Relaxed structures from a DFT study of these cases:
- rutile TiO2 with 1 Dy for Ti and 1 F for O in 8 formula units; lowest arrangement found, stress-free
- anatase TiO2 with 1 Dy for Ti and 1 F for O in 8 formula units; lowest arrangement found, stress-free
- α-PbO2-type TiO2 with 1 Dy for Ti and 1 F for O in 8 formula units; lowest arrangement found, stress-free

They can include metastable forms, forms that only their symmetry keeps from distorting, and reference structures, such as a clean host or a free molecule. Many lattices were held, and may come from another functional. Learned potentials proposed many of the starting structures, and made any amorphous part.

A crystal, started in the columbite structure (1 Dy, 1 F, 15 O and 7 Ti atoms), loosely relaxed in PBEsol with the lattice free:
24
Lattice="0.0649 0.0046 4.9438 4.6061 5.5081 0.0649 -4.7161 5.5983 -0.0547" pbc="T T T"
O -1.536 7.834 0.217
O -1.095 4.87 0.347
O -1.232 2.101 0.417
O 3.576 4.857 0.435
Ti -0.036 0.956 1.249
Dy 0.013 6.719 1.165
Ti 2.327 3.728 1.309
Ti -2.312 3.815 1.306
O 1.267 2.092 2.069
O 1.073 4.83 2.067
O -3.589 4.937 2.086
O 1.455 7.822 2.262
O -1.26 8.951 2.764
O -1.181 3.527 2.877
O 3.622 6.148 2.921
F -1.209 6.21 2.97
Ti -2.575 7.49 3.739
Ti 0.083 4.557 3.755
Ti 2.449 7.339 3.751
Ti 0.015 10.013 3.767
O 1.153 6.142 4.319
O -3.627 6.184 4.495
O 1.224 3.394 4.555
O 1.195 8.901 4.719

A crystal, started in the columbite structure (1 Dy, 1 F, 15 O and 7 Ti atoms), relaxed in PBEsol with the lattice free:
24
Lattice="0.0426 -0.0005 4.947 4.6862 5.5463 0.0392 -4.655 5.5209 -0.04" pbc="T T T"
O -1.192 2.179 0.199
O 3.657 4.936 0.423
O -1.159 7.595 0.448
O -1.175 4.932 0.558
Ti -2.463 3.774 1.12
Ti 0.05 1.094 1.248
Ti 2.483 3.793 1.322
Ti -0.051 6.465 1.397
O 1.175 4.933 1.917
O -3.621 4.92 2.038
O 1.254 7.616 2.035
O 1.239 2.161 2.253
O -1.416 3.249 2.633
O -1.011 6.226 2.933
O 3.646 6.185 2.859
O -1.185 8.96 2.918
Ti 2.453 7.428 3.573
Dy 0.036 4.319 3.741
Ti 0.033 10.114 3.705
Ti -2.264 7.32 3.839
F 1.156 6.214 4.531
O 1.309 8.956 4.482
O -3.544 6.17 4.574
O 1.562 3.274 4.755

A crystal, started in the columbite structure (1 Dy, 1 F, 15 O and 7 Ti atoms), loosely relaxed in r2SCAN+rVV10 with the lattice free:
24
Lattice="0.0422 -0.0022 4.9529 4.682 5.5453 0.0371 -4.6552 5.5237 -0.0416" pbc="T T T"
O -1.193 2.183 0.198
O 3.654 4.943 0.42
O -1.153 7.603 0.443
O -1.173 4.932 0.557
Ti -2.464 3.774 1.123
Ti 0.045 1.095 1.243
Ti 2.481 3.796 1.322
Ti -0.061 6.463 1.392
O 1.182 4.939 1.923
O -3.617 4.924 2.041
O 1.243 7.619 2.037
O 1.235 2.168 2.258
O -1.419 3.243 2.635
O -1.017 6.223 2.932
O 3.638 6.181 2.858
O -1.187 8.96 2.92
Ti 2.441 7.419 3.569
Dy 0.036 4.308 3.741
Ti 0.032 10.117 3.706
Ti -2.262 7.323 3.836
F 1.155 6.212 4.541
O 1.302 8.953 4.487
O -3.539 6.169 4.577
O 1.557 3.268 4.768

A crystal, started in the columbite structure (1 Dy, 1 F, 15 O and 7 Ti atoms), loosely relaxed in LDA with the lattice free:
24
Lattice="0.0581 0.0006 4.9081 4.6425 5.4574 0.0553 -4.6298 5.4478 -0.0533" pbc="T T T"
O -1.181 2.172 0.16
O 3.626 4.879 0.443
O -1.153 7.503 0.45
O -1.167 4.876 0.543
Ti -2.459 3.718 1.094
Ti 0.043 1.102 1.232
Ti 2.469 3.726 1.34
Ti -0.062 6.35 1.38
O 1.168 4.871 1.92
O -3.595 4.869 2.007
O 1.235 7.517 2.009
O 1.233 2.148 2.271
O -1.392 3.19 2.569
O 3.616 6.078 2.845
O -1.002 6.115 2.916
O -1.185 8.82 2.915
Ti 2.41 7.313 3.539
Dy 0.043 4.215 3.714
Ti 0.032 9.988 3.683
Ti -2.226 7.223 3.807
O 1.302 8.814 4.436
O -3.515 6.076 4.53
F 1.145 6.107 4.5
O 1.551 3.211 4.764
